| formula | system | method | remark | result |
|---|---|---|---|---|
| nitrogen vacancy near the Al2SiO5/GaN(0001) interface | 0.8 Å into the GaN from interface 2, the N face, (000-1), of GaN against Al2SiO5, at a site bonded to 3 Ga + 1 Si | HSE06 | one site in one model; one charge is only metastable; includes a wider rearrangement of the stack; this method missed its lab check | ε(+1/0) − E_VBM, GaN 3.48 eV; energy from the +1/0 defect transition level up to the GaN CBM -0.27 eV; (+1/0) charge transition level above the VBM of amorphous Al2SiO5 4.43 eV; conduction band minimum of amorphous Al2SiO5 minus the (+1/0) charge transition level 1.28 eV; ε(+1/-1) − E_VBM, GaN 3.41 eV; energy from the +1/-1 defect transition level up to the GaN CBM -0.20 eV |
| interstitial H near the Si3N4/GaN(1-100) interface | 0.8 Å into the amorphous Si3N4 from interface 2, bonded to 1 N at charge +1, bonded to 1 Ga + 1 Si at charge -1 | HISS | one site in one model; the same calculation in HSE06 missed its lab check | ε(+1/-1) − E_VBM, GaN 3.86 eV |